| Compound | Symmetry | Case | Theory | Remark | Surface energy per unit area [J/m2] |
|---|---|---|---|---|---|
| La6Co2Pd (11-20) | No. 162 | 10.4 Å film | HSE12s | doubtful: it includes the strain energy of another functional's geometry | 0.79 |
| Ag4ZnIn2 (100) | No. 12 | 11.6 Å film | GGA-PBEsol | - | 0.84 |
| VCo3Ga2 (110) | No. 123 | 11.4 Å film | HSE | doubtful: it includes the strain energy of another functional's geometry | 1.99 |
| TaNbWSi6 | Fmm2 | (010) surface, 8.0 Å film | r²SCAN | - | 2.12 |
| La5Ag3 (110) | No. 123 | 13.3 Å film | HSE | doubtful: it includes the strain energy of another functional's geometry | 0.72 |
| Zr3Ta2AlC2 | P3m1 | (11-20) surface, 6.3 Å film | r²SCAN | - | 2.33 |
| Mg2Au4AgAl (11-20) | No. 166 | 4.5 Å film | HSE | doubtful: it includes the strain energy of another functional's geometry | 0.87 |
| CuSn2GaO4 (100) | No. 12 | 5.6 Å film | r²SCAN | - | 0.29 |
| Li4SeO5 (001) | No. 15 | 7.8 Å film | r²SCAN | - | 0.71 |
| ordered In0.2Ga0.2Al0.6P (11-20) | No. 160 | 5.9 Å film | GGA-PBEsol | - | 0.92 |
| NbPt2 (110) | No. 71 | 6.8 Å film | HSE | doubtful: it includes the strain energy of another functional's geometry | 1.95 |
| Np2Rh2In | P4/mbm | (100) surface, 11.2 Å film | MACE-MPA-0 (machine-learned potential) | - | 1.31 |
| IrCuO4 (110) | No. 109 | 8.8 Å film | HSE | doubtful: it includes the strain energy of another functional's geometry | 1.00 |
| La2CrAl3 (10-10) | No. 194 | 4.9 Å film | r2SCAN+rVV10 | doubtful: it includes the strain energy of another functional's geometry | 1.10 |
| InBP2 (11-20) | No. 156 | 9.0 Å film | rMS-RPBEl | doubtful: it includes the strain energy of another functional's geometry | -0.32 |
| KCl3 (001) | No. 2 | 22.8 Å film | GGA-PBEsol | - | 0.06 |